DFT results

## TiNb2Mo3 (No. 65), biaxially strained by +0.75% in the (010) plane
DFT (PBEsol) results
density of states within about 0.2 eV of the Fermi energy: 1.009 states/eV per atom
strain energy per atom: 0.955 meV atom⁻¹
mean in-plane stress σ_∥ (positive = tensile): 1.558 GPa

## ordered In0.5Al0.5P0.5Sb0.5 (No. 11), biaxially strained by +2% in the (001) plane
r2SCAN meta-GGA results
mean atomic volume: 23.5 Å³/atom

## Hg2NI (P63/mmc)
DFT (PBEsol) results
electron effective mass m*: 0.21 m₀

## BaCaNH (No. 186), +2.4% strain applied along the [0001] axis
HSE06 hybrid DFT results
calculated electronic band gap: 2.67 eV